formula; space group; case; functional; remark; principal ⁴⁷Ti hyperfine value (smallest in size) [MHz]; principal ⁴⁷Ti hyperfine value (middle in size) [MHz]; principal ⁴⁷Ti hyperfine value (largest in size) [MHz]; core-polarization part of the isotropic ⁴⁷Ti hyperfine coupling [MHz]
polar orthorhombic HfO2; Pca21; titanium-for-hafnium substitution next to a carbon-for-oxygen substitution, charge +1, spin 1/2, on the O site with 3 Hf at a mean 2.10 Å, about C1 symmetry, nucleus: Ti with 6 O at 1.92 to 2.20 Å and 1 C at 1.94 Å, part of the defect, 1.94 Å from the atom with the most spin; HSE06 hybrid DFT; "transition-metal guests' couplings missed their lab check; this charge is never the stable one; much of the isotropic part may be the PAW potential's error; the electron may be partly the host's own; the orbital term is left out, and may be large"; -2.32; 7.72; 9.82; 5.84